* BH2 adsorbed on Ru(0001) precovered with 11.8 F per nm², 1.02 nm² cell: rev-vdW-DF2 nearest-neighbour B_ads–Ru_surf distance 2.11 angstrom, nearest-neighbour H_ads–Ru_surf distance 1.75 angstrom, length of the longest B-H bond within the adsorbed species 1.34 angstrom